Relaxed structures from a DFT study of interstitial Li at the 90° Shockley partial in C (Fd-3m)

They can include metastable forms and reference structures, such as a clean host or a free molecule. Learned potentials proposed many of the starting structures, and made any amorphous part.

The defect in the dipole's cell (C576Li, charge +1), relaxed in r2SCAN:
577
Lattice="12.3639 -12.4029 0.0097 13.8274 12.4029 -0.0127 0 0 10.0687" pbc="T T T"
C 12.927 -10.568 0.015
C 14.338 -10.036 0.017
C 9.915 -8.52 0.01
C 14.279 -8.492 0.012
C 11.366 -7.99 0.011
C 15.702 -7.961 0.009
C 6.919 -6.461 0.01
C 11.341 -6.438 0.009
C 15.688 -6.435 0.007
C 12.8 -5.924 0.009
C 12.819 -4.379 0.008
C 17.145 -4.411 0.006
C 14.284 -3.873 0.006
C 18.592 -3.928 0.018
C 5.401 -3.848 0.003
C 9.897 -3.842 0.005
C 18.626 -2.4 0.025
C 22.826 -2.422 -0.001
C 9.96 -2.288 0.007
C 14.352 -2.33 0.003
C 2.361 -1.815 0.016
C 11.477 -1.79 0.006
C 2.198 -0.247 0.033
C 11.628 -0.244 0.016
C 0.71 0.264 0.015
C 4.981 0.317 0.046
C 13.114 0.26 0.002
C 13.252 1.806 0.004
C 22.382 1.768 -0.003
C 4.834 1.892 0.007
C 8.998 1.929 0.018
C 19.233 2.242 0.009
C 14.74 2.313 -0.001
C 23.819 2.333 0
C 10.431 2.377 0.006
C 19.26 3.823 0.008
C 10.486 3.902 0.005
C 14.814 3.859 0.001
C 11.933 4.395 0.003
C 16.299 4.365 0
C 20.755 4.354 0.001
C 7.638 5.947 -0.002
C 11.955 5.926 0.003
C 16.317 5.922 0.001
C 9.08 6.436 0.012
C 13.401 6.44 0
C 17.787 6.444 0.002
C 9.076 7.946 0.025
C 13.384 7.981 -0.001
C 17.768 8.01 -0.002
C 10.502 8.462 -0.002
C 14.822 8.505 -0.002
C 14.758 10.052 -0.002
C 11.856 10.542 -0.009
C 20.071 -1.939 0.112
C 8.776 0.447 0.173
C 20.379 -0.459 0.389
C 7.274 0.458 0.843
C 21.913 -0.452 1.082
C 6.947 1.944 1.139
C 7.662 -3.814 1.234
C 7.674 -2.233 1.203
C 9.264 -1.74 1.249
C 18.066 -0.333 1.226
C 15.29 0.24 1.238
C 24.751 0.245 1.246
C 21.584 2.255 1.247
C 8.327 2.475 1.248
C 5.482 4.458 1.231
C 10.761 -10.585 1.267
C 12.183 -10.05 1.272
C 12.111 -8.503 1.27
C 16.426 -8.47 1.261
C 9.156 -8.019 1.268
C 13.547 -7.981 1.269
C 9.132 -6.446 1.265
C 13.526 -6.439 1.267
C 17.842 -6.439 1.255
C 19.285 -5.957 1.265
C 6.178 -5.938 1.269
C 10.605 -5.923 1.268
C 14.971 -5.925 1.266
C 19.29 -4.457 1.277
C 10.619 -4.364 1.266
C 14.99 -4.392 1.265
C 6.17 -4.347 1.259
C 20.72 -3.968 1.315
C 12.103 -3.86 1.267
C 16.441 -3.896 1.263
C 16.497 -2.361 1.26
C 3.131 -2.321 1.275
C 12.17 -2.313 1.267
C 17.944 -1.89 1.266
C 22.117 -1.946 1.261
C 4.59 -1.761 1.283
C 13.66 -1.808 1.262
C 13.795 -0.264 1.255
C 4.437 -0.199 1.343
C 9.516 -0.19 1.311
C 2.893 0.292 1.304
C 10.973 0.282 1.283
C 19.82 1.719 1.293
C 11.102 1.832 1.269
C 15.442 1.784 1.252
C 2.714 1.855 1.269
C 12.565 2.329 1.264
C 16.966 2.278 1.251
C 4.102 2.403 1.259
C 17.026 3.837 1.257
C 21.5 3.829 1.258
C 12.636 3.871 1.262
C 8.347 3.96 1.258
C 18.523 4.343 1.269
C 9.785 4.426 1.263
C 14.102 4.379 1.26
C 9.8 5.936 1.268
C 14.125 5.925 1.259
C 18.531 5.926 1.262
C 11.237 6.44 1.262
C 15.585 6.441 1.259
C 11.225 7.966 1.261
C 15.566 7.994 1.258
C 12.65 8.491 1.257
C 17.021 8.527 1.258
C 12.594 10.031 1.252
C 14.005 10.566 1.254
C 13.86 12.137 1.254
C 20.716 -2.47 1.351
C 19.485 0.139 1.421
C 7.371 -0.158 2.317
Li 20.9 0.777 2.366
C 6.206 2.47 2.435
C 12.93 -10.568 2.532
C 14.34 -10.034 2.534
C 9.916 -8.518 2.527
C 14.279 -8.494 2.529
C 11.367 -7.99 2.528
C 15.702 -7.968 2.525
C 6.918 -6.464 2.527
C 11.341 -6.439 2.526
C 15.687 -6.443 2.524
C 8.393 -5.923 2.521
C 12.8 -5.925 2.526
C 17.123 -5.94 2.518
C 12.819 -4.38 2.525
C 17.135 -4.43 2.523
C 8.396 -4.339 2.511
C 18.573 -3.967 2.528
C 14.284 -3.874 2.523
C 5.433 -3.819 2.523
C 9.892 -3.836 2.525
C 18.586 -2.484 2.538
C 22.829 -2.407 2.528
C 9.943 -2.277 2.53
C 14.35 -2.332 2.52
C 5.391 -2.22 2.515
C 2.353 -1.817 2.529
C 11.471 -1.786 2.531
C 15.813 -1.837 2.516
C 7.021 -1.698 2.451
C 15.936 -0.287 2.502
C 24.065 -0.3 2.488
C 2.192 -0.246 2.539
C 11.622 -0.243 2.546
C 17.389 0.184 2.474
C 22.574 0.182 2.464
C 0.715 0.264 2.523
C 13.118 0.261 2.529
C 17.639 1.738 2.535
C 13.255 1.806 2.522
C 22.398 1.791 2.507
C 4.809 1.942 2.526
C 8.966 1.878 2.517
C 14.745 2.312 2.517
C 23.829 2.333 2.513
C 10.416 2.354 2.524
C 19.257 3.819 2.548
C 10.478 3.891 2.521
C 14.817 3.859 2.517
C 6.203 3.966 2.472
C 20.756 4.347 2.524
C 11.93 4.389 2.52
C 16.302 4.365 2.517
C 7.633 4.454 2.509
C 11.953 5.923 2.52
C 16.32 5.926 2.516
C 7.639 5.954 2.52
C 9.082 6.437 2.531
C 13.399 6.438 2.518
C 17.795 6.45 2.519
C 9.079 7.942 2.546
C 13.383 7.979 2.516
C 17.778 8.026 2.514
C 10.501 8.466 2.525
C 14.82 8.503 2.515
C 14.755 10.05 2.513
C 11.858 10.54 2.51
C 8.823 0.318 2.553
C 19.216 2.242 2.571
C 19.967 -1.953 2.652
C 5.03 0.445 2.698
C 19.606 -0.483 2.974
C 6.521 0.453 3.376
C 18.129 -0.457 3.615
C 6.85 1.933 3.671
C 10.754 -10.588 3.788
C 12.179 -10.052 3.791
C 12.109 -8.505 3.788
C 16.424 -8.464 3.788
C 9.163 -8.006 3.788
C 13.545 -7.982 3.787
C 9.137 -6.441 3.782
C 13.524 -6.441 3.785
C 17.844 -6.439 3.775
C 19.285 -5.95 3.788
C 6.178 -5.94 3.785
C 10.607 -5.921 3.784
C 14.968 -5.929 3.783
C 6.17 -4.35 3.779
C 10.621 -4.364 3.782
C 14.987 -4.398 3.783
C 19.291 -4.448 3.797
C 20.726 -3.96 3.82
C 12.105 -3.86 3.783
C 16.433 -3.907 3.781
C 7.658 -3.815 3.769
C 16.484 -2.383 3.78
C 3.121 -2.33 3.781
C 12.175 -2.315 3.784
C 7.667 -2.23 3.751
C 17.914 -1.94 3.77
C 22.096 -1.902 3.783
C 4.558 -1.763 3.779
C 13.663 -1.808 3.78
C 9.225 -1.74 3.809
C 13.799 -0.263 3.782
C 21.967 -0.333 3.758
C 4.288 -0.192 3.841
C 15.284 0.242 3.769
C 24.747 0.245 3.761
C 2.843 0.286 3.807
C 10.924 0.289 3.817
C 11.093 1.832 3.788
C 15.437 1.787 3.779
C 2.71 1.859 3.787
C 12.564 2.327 3.78
C 16.953 2.287 3.778
C 21.597 2.304 3.805
C 4.102 2.419 3.787
C 8.292 2.394 3.759
C 17.022 3.842 3.779
C 8.33 3.923 3.767
C 12.635 3.871 3.779
C 21.527 3.854 3.783
C 9.776 4.407 3.779
C 14.102 4.378 3.777
C 18.52 4.351 3.791
C 5.485 4.455 3.752
C 9.794 5.927 3.784
C 14.125 5.923 3.776
C 18.53 5.928 3.78
C 11.236 6.432 3.778
C 15.585 6.439 3.775
C 11.225 7.958 3.778
C 15.565 7.991 3.773
C 12.65 8.489 3.775
C 17.016 8.523 3.773
C 12.596 10.032 3.771
C 14.008 10.566 3.772
C 13.866 12.136 3.764
C 20.716 -2.455 3.856
C 9.37 -0.194 3.857
C 20.119 1.734 3.878
C 20.478 0.158 4.034
C 6.429 -0.178 4.83
C 9.913 -8.522 5.048
C 14.279 -8.492 5.047
C 11.364 -7.991 5.047
C 15.702 -7.961 5.044
C 6.919 -6.461 5.046
C 11.34 -6.439 5.044
C 15.689 -6.435 5.042
C 8.394 -5.926 5.038
C 12.799 -5.924 5.044
C 17.129 -5.93 5.036
C 12.819 -4.379 5.043
C 17.146 -4.411 5.042
C 8.401 -4.348 5.027
C 14.285 -3.873 5.041
C 5.401 -3.848 5.037
C 9.897 -3.842 5.04
C 22.828 -2.425 5.038
C 5.343 -2.292 5.028
C 9.96 -2.288 5.042
C 14.353 -2.33 5.039
C 11.477 -1.79 5.041
C 15.824 -1.836 5.033
C 6.797 -1.724 4.962
C 15.99 -0.292 5.002
C 24.093 -0.29 5.019
C 17.544 0.191 4.964
C 22.645 0.189 4.992
C 13.114 0.26 5.037
C 17.69 1.738 5.009
C 13.253 1.806 5.039
C 22.375 1.762 5.048
C 4.834 1.892 5.041
C 14.742 2.313 5.035
C 23.814 2.331 5.042
C 6.208 2.45 4.968
C 10.431 2.377 5.04
C 19.264 3.819 5.049
C 10.486 3.902 5.039
C 14.815 3.859 5.036
C 6.198 3.955 5.001
C 7.632 4.444 5.024
C 11.933 4.395 5.037
C 16.3 4.365 5.036
C 20.755 4.353 5.041
C 7.638 5.946 5.033
C 11.955 5.926 5.037
C 16.318 5.922 5.035
C 9.08 6.435 5.046
C 13.401 6.44 5.035
C 17.788 6.444 5.037
C 13.384 7.981 5.034
C 17.768 8.01 5.032
C 10.503 8.46 5.034
C 14.822 8.505 5.033
C 14.758 10.052 5.033
C 11.858 10.54 5.027
C 12.927 -10.568 5.052
C 14.338 -10.036 5.053
C 18.593 -3.928 5.054
C 18.628 -2.4 5.063
C 2.361 -1.815 5.051
C 2.198 -0.247 5.068
C 11.629 -0.244 5.051
C 0.711 0.264 5.053
C 4.981 0.317 5.081
C 8.998 1.929 5.052
C 19.249 2.235 5.073
C 9.076 7.944 5.06
C 20.073 -1.942 5.155
C 8.776 0.447 5.208
C 20.405 -0.464 5.462
C 7.274 0.458 5.877
C 21.9 -0.45 6.132
C 7.674 -2.233 6.237
C 6.947 1.944 6.173
C 10.752 -10.587 6.306
C 12.178 -10.051 6.308
C 12.109 -8.504 6.305
C 16.426 -8.47 6.296
C 9.149 -8.025 6.305
C 13.545 -7.981 6.304
C 9.129 -6.449 6.3
C 13.525 -6.439 6.302
C 17.842 -6.44 6.289
C 19.285 -5.957 6.3
C 6.179 -5.938 6.304
C 10.603 -5.925 6.302
C 14.971 -5.925 6.3
C 19.291 -4.458 6.312
C 10.618 -4.365 6.301
C 14.991 -4.391 6.299
C 6.17 -4.347 6.293
C 20.722 -3.971 6.349
C 12.103 -3.86 6.301
C 16.443 -3.894 6.298
C 7.662 -3.813 6.268
C 16.502 -2.357 6.296
C 3.131 -2.321 6.31
C 12.17 -2.314 6.302
C 17.953 -1.883 6.304
C 22.118 -1.948 6.298
C 4.59 -1.761 6.317
C 13.661 -1.808 6.297
C 9.263 -1.74 6.284
C 13.796 -0.264 6.289
C 18.095 -0.322 6.266
C 9.516 -0.19 6.346
C 15.293 0.241 6.273
C 24.742 0.245 6.286
C 2.893 0.292 6.339
C 10.973 0.282 6.317
C 11.101 1.832 6.303
C 15.445 1.784 6.287
C 2.715 1.855 6.304
C 21.536 2.221 6.307
C 12.565 2.329 6.299
C 16.974 2.277 6.288
C 4.102 2.403 6.294
C 8.327 2.475 6.283
C 17.029 3.836 6.292
C 21.493 3.82 6.296
C 12.636 3.871 6.296
C 8.347 3.96 6.292
C 18.526 4.341 6.307
C 9.785 4.425 6.297
C 14.102 4.38 6.294
C 5.482 4.458 6.265
C 9.8 5.936 6.302
C 14.125 5.925 6.294
C 18.532 5.925 6.297
C 11.237 6.439 6.297
C 15.585 6.441 6.293
C 11.225 7.965 6.297
C 15.566 7.994 6.292
C 12.65 8.491 6.292
C 17.021 8.528 6.292
C 12.592 10.032 6.288
C 14.004 10.566 6.29
C 13.856 12.137 6.291
C 20.719 -2.477 6.389
C 4.438 -0.199 6.378
C 19.901 1.697 6.369
C 19.548 0.156 6.507
C 7.371 -0.158 7.351
C 8.396 -4.339 7.545
C 5.391 -2.22 7.549
C 7.021 -1.698 7.485
C 15.942 -0.285 7.535
C 24.039 -0.295 7.519
C 17.4 0.187 7.506
C 22.492 0.198 7.48
C 22.338 1.761 7.537
C 14.745 2.312 7.55
C 23.8 2.321 7.545
C 6.207 2.47 7.47
C 6.203 3.966 7.507
C 7.633 4.454 7.543
C 17.778 8.027 7.549
C 14.819 8.503 7.55
C 14.754 10.05 7.548
C 11.851 10.545 7.543
C 12.928 -10.568 7.566
C 14.339 -10.035 7.569
C 9.907 -8.527 7.561
C 14.278 -8.494 7.563
C 11.362 -7.995 7.562
C 15.702 -7.968 7.559
C 6.918 -6.463 7.561
C 11.339 -6.441 7.56
C 15.687 -6.442 7.558
C 8.392 -5.923 7.555
C 12.799 -5.926 7.56
C 17.124 -5.939 7.552
C 12.819 -4.381 7.559
C 17.137 -4.429 7.557
C 18.575 -3.964 7.562
C 14.284 -3.874 7.557
C 5.433 -3.818 7.557
C 9.891 -3.836 7.56
C 18.594 -2.479 7.571
C 22.827 -2.407 7.563
C 9.943 -2.277 7.564
C 14.352 -2.332 7.554
C 2.353 -1.817 7.563
C 11.471 -1.786 7.565
C 15.816 -1.835 7.55
C 2.191 -0.247 7.573
C 11.622 -0.243 7.579
C 0.713 0.264 7.557
C 8.823 0.318 7.587
C 13.118 0.261 7.563
C 17.653 1.738 7.568
C 13.255 1.806 7.556
C 4.809 1.942 7.56
C 8.966 1.878 7.551
C 19.246 2.234 7.613
C 10.416 2.354 7.558
C 19.261 3.816 7.583
C 10.478 3.891 7.556
C 14.817 3.859 7.551
C 20.755 4.349 7.558
C 11.929 4.389 7.555
C 16.302 4.365 7.551
C 11.953 5.923 7.554
C 16.321 5.926 7.55
C 7.639 5.953 7.555
C 9.082 6.436 7.566
C 13.399 6.438 7.552
C 17.795 6.451 7.552
C 9.079 7.94 7.581
C 13.382 7.98 7.551
C 10.5 8.466 7.56
C 19.975 -1.948 7.682
C 5.031 0.445 7.732
C 19.646 -0.461 7.975
C 6.521 0.453 8.41
C 18.139 -0.451 8.644
C 6.85 1.933 8.705
C 10.746 -10.589 8.815
C 12.175 -10.053 8.821
C 12.107 -8.506 8.821
C 16.424 -8.464 8.822
C 9.16 -8.008 8.82
C 13.544 -7.983 8.821
C 9.137 -6.442 8.815
C 13.524 -6.441 8.819
C 17.844 -6.439 8.809
C 19.285 -5.95 8.822
C 6.178 -5.939 8.819
C 10.606 -5.921 8.817
C 14.969 -5.929 8.817
C 6.17 -4.35 8.813
C 10.621 -4.365 8.816
C 14.988 -4.398 8.816
C 19.291 -4.447 8.831
C 12.105 -3.86 8.817
C 16.435 -3.905 8.814
C 7.658 -3.815 8.803
C 16.487 -2.38 8.812
C 3.12 -2.33 8.815
C 12.174 -2.315 8.818
C 7.666 -2.23 8.786
C 17.92 -1.933 8.801
C 22.091 -1.895 8.814
C 4.558 -1.762 8.813
C 13.663 -1.808 8.813
C 9.225 -1.74 8.843
C 13.799 -0.262 8.815
C 21.946 -0.319 8.775
C 15.284 0.242 8.8
C 24.736 0.246 8.788
C 2.843 0.286 8.841
C 11.092 1.832 8.822
C 15.436 1.788 8.809
C 2.71 1.859 8.82
C 12.564 2.327 8.814
C 16.951 2.288 8.806
C 21.583 2.295 8.822
C 4.102 2.419 8.821
C 8.292 2.394 8.793
C 17.022 3.843 8.811
C 8.33 3.923 8.802
C 12.635 3.871 8.813
C 21.525 3.851 8.813
C 9.776 4.407 8.813
C 14.102 4.378 8.81
C 18.52 4.353 8.821
C 5.485 4.455 8.786
C 9.794 5.927 8.819
C 14.125 5.924 8.81
C 18.529 5.929 8.813
C 11.236 6.433 8.813
C 15.584 6.439 8.809
C 11.225 7.958 8.812
C 15.564 7.991 8.807
C 12.649 8.491 8.808
C 17.016 8.523 8.807
C 12.593 10.034 8.804
C 14.006 10.567 8.805
C 13.861 12.137 8.795
C 20.725 -3.959 8.854
C 20.716 -2.454 8.886
C 4.288 -0.192 8.875
C 9.37 -0.194 8.892
C 10.924 0.289 8.851
C 20.125 1.726 8.885
C 20.493 0.179 9.017
C 6.429 -0.178 9.865
C 6.797 -1.724 9.997
C 15.985 -0.292 10.033
C 24.091 -0.288 10.049
C 17.532 0.19 9.989
C 22.644 0.194 10.012
C 17.677 1.74 10.035
C 6.208 2.45 10.002
C 6.198 3.956 10.035
C 8.395 -5.926 10.071
C 17.129 -5.93 10.07
C 8.401 -4.348 10.061
C 5.343 -2.292 10.062
C 15.822 -1.836 10.064
C 7.632 4.444 10.058
